crystal  space group  system  theory  volume [Å³ per atom]
VPtSe3Te  Cm  +1% biaxial strain in the (100) plane  rev-vdW-DF2  22.0